DFT results

crystal	space group	functional	remark	highest-frequency Γ mode without LO–TO splitting [cm^-1]
AgCuTh2N2S2	P-4m2	HSE06	without LO-TO splitting	582
LiNbMoO₆	R3	r2SCANh	without LO-TO splitting	883